Formula & Symmetry & Case & Method & Theoretical smallest direct gap [eV] \\
\hline
Ba2SrTi3O9 & Amm2, #38 & -0.5% biaxial strain in the (001) plane & DFT-PBE & 2.260 \\